DFT results

Formula & Symmetry & Method & Incompressibility [GPa] \\
\hline
MgMo4Ir5 & P4/mmm & DFT-PBEsol & 274 \\
La₂Pd₄P₃ & I4̄m2 & MACE-MPA-0 (machine-learned potential) & 110 \\
Co₂Zr₃Si₄ & C2/m & SevenNet-0 (machine-learned potential) & 156 \\
NbW4Mo & Amm2 & DFT-PBEsol & 292 \\
Ti₅Cr₃N₈ & P4mm & DFT-r2SCAN & 279 \\
Na3LiH4Se4 & P2 & DFT-r2SCAN & 13 \\
CaZrP2O8 & C2/m & DFT-PBEsol & 67 \\
K₂NaAu₃C₆ & C2/m & DFT-PBEsol & 41 \\
Hg₂Zn₃Se₃Te₂ & Cm & PET-OMAD-S (machine-learned potential) & 51 \\
TiAl₃Cu₁₂ & Fmm2 & PET-MAD-S 1.6 (machine-learned potential) & 139 \\
Ga₅Sb₃Se₃ & Pmm2 & DFT-r2SCAN & 38 \\
HfTaIr₆ & Fm3̄m & PET-MAD-S 1.6 (machine-learned potential) & 260 \\
Sc3S4 & Cmmm & DFT-PBEsol & 79 \\
Sn₃Ge₅Si₄ & Pm & GFN1-xTB (tight binding) & 68 \\
CrNiMo2B2 & Pnc2 & PET-OMat-S (machine-learned potential) & 258 \\
AsSBr & P2₁/m & rVV10 & 24 \\
BaMnIn₃ & Pm3̄m & DFT-PBEsol & 54 \\
CoCuSn4 & R-3m & DFT-PBEsol & 89 \\
CaAgF₄ & I4₁/a & SevenNet-0+D3(BJ) (machine-learned potential) & 55 \\
Ti4SiGeW2C8 & Cm & PET-MAD-S 1.6 (machine-learned potential) & 173 \\
K₂TlInAu₄I₈ & P222 & PET-MAD-S 1.6 (machine-learned potential) & 11 \\
Cs2AgRhF6 & Fm-3m & DFT-PBEsol & 52 \\
Nb₃VB₄ & Cm & PET-MAD-S 1.6 (machine-learned potential) & 229 \\
ZrTi₂Fe₃ & P4/mmm & DFT-r2SCAN & 188 \\
Zn₂HfSiO₆ & R3 & MACE-MPA-0 (machine-learned potential) & 205 \\
MoCuAl₄ & P4/mmm & PET-OMAD-S (machine-learned potential) & 103 \\
ScIBr & P21/m & r2SCAN+D3(BJ) & 20 \\
SrCa₅Ga₄P₈ & C2 & MACE-MPA-0+D3(BJ) (machine-learned potential) & 60 \\
Rb5AgO2S & P4/mmm & DFT-PBEsol & 24 \\
Mg₂Ru₂Sn & P4/mbm & DFT-PBEsol & 106 \\
Ag3VSe4 & P-43m & SevenNet-l3i5 (machine-learned potential) & 17 \\
SrAl2S4 & I422 & DFT-PBEsol & 40 \\